| crystal | case | theory | remark | Bader charge of Ir (ground state) [e] | Bader charge of Ir (with the core hole, counting its charge) [e] |
|---|---|---|---|---|---|
| Ir(111)-(2×2)-O (θ = 1/4, fcc sites) | surface Ir atom (bonded to 9 Ir, and to Ta of the adsorbate; 1.2 Å below the adsorbate-free surface's top heavy atom) beside reacted TaCl5 (split into Cl4Ta (on Ir and O) and Cl (on Ir)), areal coverage of 0.98 per square nanometer | r2SCAN on r2SCAN+rVV10 geometries | other products may be lower | -0.29 | -0.42 |